First-principles data

Formula	Symmetry	System	Theory	Remark	ΔE_sub [eV]
NaZrAl4	Pm	Zn-for-Al substitution (Zn_{Al}) (site 1 of 4), 1 in every 16 substituted	DFT (LDA)	doubtful: it includes the strain energy of another functional's geometry	0.21
rock-salt zirconium(IV) carbide	-	Ta-for-Zr substitution (Ta_{Zr}), 1 in every 16 substituted	DFT-PBE	-	0.23
ordered Ga0.75Al0.25As0.75Sb0.25	Amm2	Hg-for-Al substitution (Hg_{Al}), 1 in every 4 substituted	DFT (LDA)	doubtful: it includes the strain energy of another functional's geometry	1.35
ordered In0.25Ga0.5Al0.25As	R3m	Ru-for-Ga substitution (Ru_{Ga}) (site 1 of 4), 1 in every 12 substituted	PET-OMat-S+D3(BJ) (machine-learned potential)	-	2.20